Computed values

[r2SCAN meta-GGA] CrN3Na3 in Cmc21, no. 36: conduction-band effective mass = 0.73 m₀
[r2SCAN meta-GGA] ordered KMg0.5Zn0.5F3 in P4/mmm, no. 123: conduction-band effective mass = 0.55 m₀
[r2SCAN meta-GGA] ZnBe2F6 in C2/c: conduction-band effective mass = 0.70 m₀
[r²SCAN+U] AsBiCrO6 in C2, no. 5: conduction-band effective mass = 5.90 m₀
[r²SCAN+rVV10] C13H11N3O3S in C2, no. 5: conduction-band effective mass = 3.20 m₀
[r²SCAN+rVV10] C2H2KN5O2 in P21/c, no. 14: conduction-band effective mass = 21.00 m₀
[r2SCAN meta-GGA] La2O5Se2Zr2 in I4/mmm, no. 139: conduction-band effective mass = 0.80 m₀
[r²SCAN+U] BiFeO3 in C2/c, no. 15: conduction-band effective mass = 3.10 m₀
[r²SCAN+U] Mn3O8Zn3 in C2/m, no. 12: conduction-band effective mass = 0.93 m₀
[r²SCAN+U] Co5CuO8 in R-3m, no. 166: conduction-band effective mass = 2.50 m₀
[r²SCAN+rVV10] C19H16O in Cc: conduction-band effective mass = 2.10 m₀
[r2SCAN meta-GGA] LiO8W2Y in P2/c, no. 13: conduction-band effective mass = 5.20 m₀
[r²SCAN+rVV10] Cl6LiOsRb in P312, no. 149: conduction-band effective mass = 9.10 m₀
[r²SCAN+rVV10] C17H15N2O3P in P-1: conduction-band effective mass = 9.70 m₀
[r²SCAN+rVV10] C16H12Cl2OS in P21, no. 4: conduction-band effective mass = 16.00 m₀
[r²SCAN+U] RaFeRuO6 in P312: conduction-band effective mass = 4.70 m₀
[r²SCAN+rVV10] Br6IPa in C2/m, no. 12: conduction-band effective mass = 1.50 m₀
[r²SCAN+rVV10] ClINbS2 in P-1, no. 2: conduction-band effective mass = 1.30 m₀
[r²SCAN+rVV10] AsGaS3Se in P1, no. 1: conduction-band effective mass = 0.72 m₀
[r²SCAN+U+rVV10] SrCdMn2Cl8 in P2/m: conduction-band effective mass = 0.56 m₀
[r2SCAN meta-GGA] CuSbS2 in Cc: conduction-band effective mass = 0.83 m₀
[r²SCAN+U] trirutile CoO6Ta2: conduction-band effective mass = 2.30 m₀
[r2SCAN meta-GGA] BaIn2O4 in P21/m, no. 11: conduction-band effective mass = 0.35 m₀
[r2SCAN meta-GGA] EuO8PoV2 in I-4m2, no. 119: conduction-band effective mass = 3.60 m₀
[r²SCAN+rVV10] TlPb2Cl5 in P21/c: conduction-band effective mass = 0.84 m₀
[r²SCAN+U+rVV10] Cr2O5 in Pmmn, no. 59: conduction-band effective mass = 5.20 m₀
[r2SCAN meta-GGA] ordered In0.25Al0.75As in P-43m, no. 215: conduction-band effective mass = 0.47 m₀
[r²SCAN+rVV10] La2PdTe3 in Pnma, no. 62: conduction-band effective mass = 0.74 m₀
[r2SCAN meta-GGA] MgO6PdSr3 in R-3c, no. 167: conduction-band effective mass = 7.60 m₀
[r2SCAN meta-GGA] B2EuGeO6 in R-3, no. 148: conduction-band effective mass = 0.81 m₀
[r²SCAN+U+rVV10] Cl6MgMnRb in C2, no. 5: conduction-band effective mass = 9.70 m₀
[r²SCAN+rVV10] Ca2Al(OH)6Br·2H2O in P-1, no. 2: conduction-band effective mass = 0.50 m₀